Computed values

Crystal & Symmetry & Case & Functional & Remark & Result \\
\hline
Hf$_2$TlC MAX phase & - & - & HSE06 + spin-orbit coupling & - & electrical conductivity per relaxation time σ/τ of the undoped material at 300 K 360 ×10¹⁸ per Ω m s; electrical conductivity per relaxation time σ/τ of the undoped material at 600 K 360 ×10¹⁸ per Ω m s; electrical conductivity per relaxation time σ/τ of the undoped material at 900 K 370 ×10¹⁸ per Ω m s \\
In$_2$SeS$_2$ & I4$_1$md & - & r2SCAN+rVV10 & - & In-projected ⟨ω$_{ph}$⟩ 124 cm^-1; Se-projected ⟨ω$_{ph}$⟩ 121 cm^-1; S-projected ⟨ω$_{ph}$⟩ 253 cm^-1 \\
La$_6$MoO$_{12}$ & R-3 & p-type transport & r2SCAN + spin-orbit coupling & The holes are so heavy that they may hop rather than move in bands, which the calculation assumes & thermopower S with 1e+18 carriers/cm³ at 600 K 831 μV/K; thermopower S with 1e+19 carriers/cm³ at 600 K 632 μV/K; thermopower S with 1e+20 carriers/cm³ at 600 K 434 μV/K; thermopower S with 1e+21 carriers/cm³ at 600 K 233 μV/K \\
ScInS2 & R-3m & electrons & HSE06 + spin-orbit coupling & - & thermopower S with 1e+18 carriers/cm³ at 600 K -635 μV/K; thermopower S with 1e+19 carriers/cm³ at 600 K -439 μV/K; thermopower S with 1e+20 carriers/cm³ at 600 K -246 μV/K; thermopower S with 1e+21 carriers/cm³ at 600 K -89 μV/K \\
KEu2I5 & P21/c & - & r2SCAN+rVV10 & - & K root mean square displacement (1D RMSD) at 0 K 0.076 Å; Eu root mean square displacement (1D RMSD) at 0 K 0.043 Å; I root mean square displacement (1D RMSD) at 0 K 0.047 Å \\
silicon disulfide & P2$_1$/c & - & r2SCAN+rVV10 & - & pressure dependence ∂ν$_i$/∂P of the highest-frequency vibration 1.9 cm-1/GPa; Grüneisen parameter γ$_i$ of the highest-wavenumber mode 0.05; minimum mode Grüneisen parameter γ$_{min}$ (ω ≥ 50 cm-1) 0.01; elastic bulk modulus 17 GPa \\
K$_2$PdSe$_2$ & Immm & - & r2SCAN + spin-orbit coupling & The undoped crystal's own electrons and holes change the coefficient by 10 μV/K or more up to 10¹⁹ per cm³ at 900 K, and the second set's often at heavier doping and lower temperature too. Those values, of which some even have their sign reversed, hang on the gap, and on giving electrons and holes the same relaxation time. r2SCAN usually makes a gap too narrow. HSE06 gives these bands a gap of 1.62 eV & Seebeck coefficient at zero doping and T = 600 K -527 μV/K; Seebeck coefficient at zero doping and T = 900 K -366 μV/K \\
Ca$_3$Fe$_3$SbSi$_2$O$_{14}$ & P321 & - & r2SCAN+U & - & calculated minimum direct band gap 3.22 eV; calculated energy gap including spin-orbit interaction 3.01 eV \\
Sr$_3$P$_4$ & Fdd2 & - & r²SCAN & - & refractive index n$_a$ (E ∥ a) 3.099; index of refraction for b-polarized light 2.844; refractive index n$_c$ (E ∥ c) 2.705 \\
AgPN$_2$ & I-42d & - & r²SCAN & - & high-frequency dielectric constant ε$_∞$ 5.52; lattice contribution to the static dielectric constant 5.63; real part of the refractive index 2.35; birefringence 0.057; sub-bandgap reflectance 0.162; electronic part of the polarisability (α$_{el}$) 6.33 Å³ per formula unit \\
ZnAl2S4 & Fd-3m & at 300 K & r²SCAN & - & phononic part of the thermal conductivity 12 W/(m·K); lattice thermal conductivity without isotope scattering 12 W/(m·K); lattice thermal conductivity at a grain size of 100 nm 5.9 W/(m·K); lattice contribution to the thermal diffusivity 5.9 mm²/s; isochoric volumetric heat capacity 2.00 MJ/(m³ K); heat-capacity-weighted mean anharmonic linewidth relative to frequency (%) 1.4 \\
SnTaV$_3$O$_{12}$ & R3c & - & r²SCAN & - & n$_o$ 1.952; refractive index n$_c$ (E ∥ c) 1.896 \\
YGaS$_3$ & Ama2 & - & r2SCAN and r2SCAN+rVV10 & - & highest LO frequency of the IR-active modes 428 cm^-1 \\
Zn$_2$(BO$_3$)(OH) & P2$_1$ & - & r²SCAN & - & Zn root mean square displacement (1D RMSD) at 0 K 0.046 Å; H root mean square displacement (1D RMSD) at 0 K 0.133 Å; B root mean square displacement (1D RMSD) at 0 K 0.055 Å; O root mean square displacement (1D RMSD) at 0 K 0.063 Å \\
Ni(C2H8N2)(C2O4) & C2/m & - & r2SCAN+rVV10 & - & F$_{vib}$(50 K) 208 meV per atom; F$_{vib}$(100 K) 207 meV per atom; F$_{vib}$(200 K) 202 meV per atom; F$_{vib}$(298 K) 193 meV per atom; F$_{vib}$(600 K) 145 meV per atom; F$_{vib}$(1000 K) 45 meV per atom \\
ZrMoO4 & I41/amd & - & r2SCAN+U & - & volume 11 Å³/atom \\
Cs3VO(CO3)(O2)2 & Cm & - & r²SCAN & signs depend on the cell's orientation & electro-optic coefficient r$_{51}$ -3.86 pm/V; electro-optic coefficient r$_{13}$ -2.94 pm/V; electro-optic coefficient r$_{33}$ -1.91 pm/V; electro-optic coefficient r$_{31}$ -1.74 pm/V; electro-optic coefficient r$_{62}$ 1.48 pm/V; electro-optic coefficient r$_{11}$ -1.36 pm/V \\
La2O2(O2) & C2/m & holes & r2SCAN + spin-orbit coupling & - & thermopower S with 1e+18 carriers/cm³ at 600 K 799 μV/K; thermopower S with 1e+19 carriers/cm³ at 600 K 601 μV/K; thermopower S with 1e+20 carriers/cm³ at 600 K 404 μV/K; thermopower S with 1e+21 carriers/cm³ at 600 K 219 μV/K \\
La$_3$Ga$_5$HfO$_{14}$ & P321 & p-type transport & HSE06 + spin-orbit coupling & - & thermopower S with 1e+18 carriers/cm³ at 600 K 797 μV/K; thermopower S with 1e+19 carriers/cm³ at 600 K 598 μV/K; thermopower S with 1e+20 carriers/cm³ at 600 K 400 μV/K; thermopower S with 1e+21 carriers/cm³ at 600 K 202 μV/K \\
AgPSe$_3$F$_6$ & C2/m & - & r2SCAN + spin-orbit coupling & - & electrical conductivity per relaxation time σ/τ of the undoped material at 900 K 2.8e-05 ×10¹⁸ per Ω m s \\
NiZnSb & F-43m & - & r²SCAN & - & F$_{vib}$(50 K) 27 meV per atom; F$_{vib}$(100 K) 23 meV per atom; F$_{vib}$(200 K) 2 meV per atom; F$_{vib}$(298 K) -30 meV per atom; F$_{vib}$(600 K) -172 meV per atom; F$_{vib}$(1000 K) -419 meV per atom \\
CaGeSe$_2$ & Pm & conduction electrons & r2SCAN + spin-orbit coupling & The undoped crystal's own electrons and holes change the coefficient by 10 μV/K or more up to 10¹⁸ per cm³ at 900 K, and the second set's often at heavier doping and lower temperature too. Those values hang on the gap, and on giving electrons and holes the same relaxation time. r2SCAN usually makes a gap too narrow. HSE06 gives these bands a gap of 1.05 eV & (PF/τ)_max (300 K, abs(S) ≥ 100 μV/K) 4.3 ×10¹⁰ W/(m K² s); (PF/τ)_max (600 K, abs(S) ≥ 100 μV/K) 14 ×10¹⁰ W/(m K² s); (PF/τ)_max (900 K, abs(S) ≥ 100 μV/K) 46 ×10¹⁰ W/(m K² s) \\
BaBOF$_3$ & P2$_1$/c & p-type transport & r2SCAN + spin-orbit coupling & The holes are so heavy that they may hop rather than move in bands, which the calculation assumes & maximum S²σ/τ at 300 K 6.5 ×10¹⁰ W/(m K² s); maximum S²σ/τ at 600 K 9.9 ×10¹⁰ W/(m K² s); maximum S²σ/τ at 900 K 11 ×10¹⁰ W/(m K² s) \\
Sr$_3$Sn$_2$O$_7$ & I4/mmm & p-type transport & HSE06 + spin-orbit coupling & - & thermopower S with 1e+18 carriers/cm³ at 600 K 735 μV/K; thermopower S with 1e+19 carriers/cm³ at 600 K 537 μV/K; thermopower S with 1e+20 carriers/cm³ at 600 K 342 μV/K; thermopower S with 1e+21 carriers/cm³ at 600 K 172 μV/K \\